compound, case, method, ∠(F–Ta–O)_max [°]
gaseous TaOF3⁻, "doublet, anion of: trifluorooxotantalum", ωB97X-D3(BJ), 127